[optB88-vdW//rev-vdW-DF2] reaction Ru(acac)2(CO)2* + O* → Ru(acac)(CO)2* + CH3C(O)2CHC(CH3)O* on Ru(0001), acac: acetylacetonate (remark: this method puts whole depositions too far uphill): energy of reaction with all species adsorbed separately = -0.37 eV